Computed values

Sn4Co3 in C2/m, No. 12 by r2SCAN => formation energy per atom 0.07 eV per atom
BiLa2Te in I41/amd, No. 141, temperature: 1200 by PET-MAD => CTE anisotropy Δα (max − min over a, b and c) between 300 K and 1200 K, from MD using a universal MLIP 0.4 ppm/°C
Ag5Sr in P6/mmm, No. 191 by r2SCAN => density 8.02 g cm⁻³, decomposition energy ΔEd (compound minus competing phases) -25 meV per atom, E_coh per atom 2.87 eV per atom, DOS at the Fermi level 0.38 per eV per atom [expt.: density 8.16 g/cm³ (hexagonal)]
Bi2AgPt (10-10) in P-3m1, No. 164 by r2SCAN+rVV10 => work function φ 4.25 eV
HgMg2Te3 (010) in Cc, No. 9, atoms: as cut by r2SCAN+rVV10 => semilocal ionisation potential IP = E_vac − EV 5.27 eV, semilocal EA 3.55 eV
Pt4CsGe4 in I4/m, No. 87 by RPBE (remark: +2.98 eV on another face) => E_ads(C) − E_ads(CH3) (RPBE) 3.58 eV
Zr3GeO8 in I-42m by r2SCAN, with faces that a learned potential relaxed and DFT didn't => 5 nm particle formation energy from slabs optimized with a machine learning potential rather than DFT -3.117 eV per atom
ZnBe4Pd5 in P4/mmm, No. 123 by r2SCAN => shear modulus μ 82 GPa, Young's modulus 214 GPa
CrTi3Te8 in R-3m by r2SCAN+rVV10 => formation energy per atom -0.70 eV per atom
Ti2Tl2O5 in C2/m, No. 12 by r2SCAN => density 6.65 g cm⁻³, decomposition energy ΔEd (compound minus competing phases) 38 meV per atom, E_coh per atom 5.54 eV per atom
GaPt5Mn2 (111) in Cmmm, No. 65 by r2SCAN => specific surface energy 1.91 J/m2
Sc4SbS3 in P63/mmc, No. 194 by r2SCAN+rVV10 => calculated electronic band gap 0.00 eV